[DFT-r2SCAN] BaCaCuAg (Amm2, #38): atomic volume = 29.9 A^3/atom
[vdW-DF2] Li2InAlSe2S2 (C2): ΔE_mix vs. I4̄ Li₂InAlSe₄ and I4̄ Li₂InAlS₄ = 5.417 meV per atom